Computed values

We ran HSE on interstitial Si near the interface of Si4O5N2 on Si(001) (4.4 Å into the amorphous Si4O5N2 from interface 1, bonded to 1 N + 1 O at charge +2, bonded to 1 H + 1 N + 1 O + 1 Si at charge 0) (remark: one site in one model; one charge is only metastable; the defect moves or rebonds away from this site; this method missed its lab check) and found that its defect level (+1/0) above E$_V$ of a-Si$_4$O$_5$N$_2$ is 0.63 eV and its E$_c$ − E(+1/0), amorphous Si$_4$O$_5$N$_2$ is 5.38 eV.